First-principles data

Sn2InAg9 (space group P-6m2, No. 187), +3% biaxial (0001) strain at constant perpendicular cell length by r²SCAN (remark: doubtful) => energy relative to the unstrained cell 17.90 meV/atom
InLaCa2S4 (space group P2/m, No. 10), -1.2% (001) biaxial strain by SCAN+rVV10 => energy relative to the unstrained cell 2.332 meV/atom, mean in-plane stress, positive in tension -0.977 GPa